First-principles data

HISS run on •N≡Ga2Al center near the Si₃N₄ interface with polar Al₀.₂₅Ga₀.₇₅N surfaces, 0.9 Å into the Al0.25Ga0.75N from interface 2, the N face, (000-1), of Al0.25Ga0.75N against Si3N4, total charge 0, reaction: N• + H2 → N-H + H (remark: one path at one site in one model; an end point may not be fully relaxed; not checked against measurements) finished: reaction energy for infinitely separated reactants and products = -0.39 eV
r2SCAN+rVV10 run on SiO₂/Si₀.₇₅Ge₀.₂₅(110) strained to Si, Si dangling bond (backed by three Si, a centre of the Pb family) near the interface, 0.9 Å into the Si0.75Ge0.25 from interface 1, total charge 0, reaction: Si• + H2 → Si-H + H (remark: one path at one site in one model; the same calculation in HSE06 missed its lab check) finished: reaction energy for infinitely separated reactants and products = 1.20 eV